| Crystal | Symmetry | Functional | Electron effective mass [m_e] |
|---|---|---|---|
| monoclinic C18H10Cd2N4O12 | C2/m | r2SCAN+rVV10 | 10.00 |
| monoclinic NaVWO6 | Cm | r2SCAN | 9.50 |
| C16H16BrNO5 | P21 | r2SCAN+rVV10 | 18.00 |
| monoclinic RbCoNbSe3 | P21/m | r2SCAN | 0.73 |
| skutterudite Sn3Ir2S3 | R-3 | r2SCAN | 1.00 |
| C15H22O2 | C2 | r2SCAN+rVV10 | 10.00 |
| rhombohedral Ag6Se2ClF | R3 | r2SCAN | 0.41 |
| rhombohedral BiGaO3 | R-3 | r2SCAN+rVV10 | 1.10 |
| Rb2NaReO4 | I-4 | r2SCAN | 1.80 |
| orthorhombic PbSc2S4 | Pnma | r2SCAN | 1.00 |
| monoclinic C10H20N2O6 | P21/c | r2SCAN+rVV10 | 26.00 |
| triclinic C19H30I2N5Rh | P1 | r2SCAN+rVV10 | 18.00 |
| orthorhombic BaLaCuTe2Se | Cmcm | r2SCAN+rVV10 | 0.54 |
| CuZnP2O7 | P-1 | r2SCAN | 18.00 |
| Ca3V2Si4O14 | C2/c | r2SCAN+U | 13.00 |
| ZnGeN2 | I-42d | r2SCAN | 0.20 |
| rhombohedral Na2CaPbF6 | R3 | r2SCAN | 1.00 |
| triclinic Ni2FeGeO6 | P1 | r2SCAN+U | 3.40 |
| trigonal Dy2TmN3 | P-3m1 | r2SCAN | 0.19 |
| RbPbMnCl5 | C2/c | r2SCAN+U+rVV10 | 2.30 |
| orthorhombic LaOSe | Cmce | r2SCAN | 0.52 |
| Cs2Ca2NpO6 | C2/m | r2SCAN | 16.00 |
| monoclinic Ba2GeS5 | Cm | r2SCAN+rVV10 | 0.97 |
| monoclinic S | C2 | r2SCAN+rVV10 | 1.30 |